Within r2SCAN, cubic calcium peroxide (CaO2) [Pa-3, no. 205] is found to have an energy of formation of -2.09 eV per atom. Experimentally, CaO2 (I4/mmm) has a formation enthalpy of -157.5 kcal/mol.
monoclinic Mg2SbN3 [C2/m, no. 12] was studied in HSE06, where its energy of formation equals -0.39 eV per atom.
monoclinic CuFeO3 [C2/m, no. 12] was studied in r2SCAN+U, where its energy of formation equals -1.03 eV per atom.
LaNb2O6 [C2/m] was studied in r2SCAN, where its energy of formation equals -3.14 eV per atom.